Simulation summary

compound	symmetry	theory	result
Hg3O	P4_2/ncm, #138	the learned potential PET-MAD, at its own relaxed structure and not DFT's	equilibrium volume predicted by a machine-learned interatomic potential 25.02 Å^3/atom
CeFeOsB6	Imm2, #44	the learned potential PET-OMATPES, at its own relaxed structure and not DFT's	equilibrium volume predicted by a machine-learned interatomic potential 9.59 Å^3/atom; formation energy from a machine learning potential at its own optimized geometries -0.442 eV/atom; MLIP energy above competing phases (MLIP-relaxed structures) 74 meV/atom
AlTiSe3	Pnma	the learned potential PET-MAD, at its own relaxed structure and not DFT's	equilibrium volume predicted by a machine-learned interatomic potential 24.56 Å^3/atom; formation energy from a machine learning potential at its own optimized geometries -1.133 eV/atom; MLIP energy above competing phases (MLIP-relaxed structures) 59 meV/atom
V16Ge7C6	P3m1	the learned potential PET-OMATPES, at its own relaxed structure and not DFT's	equilibrium volume predicted by a machine-learned interatomic potential 12.16 Å^3/atom; formation energy from a machine learning potential at its own optimized geometries -0.423 eV/atom; MLIP energy above competing phases (MLIP-relaxed structures) 108 meV/atom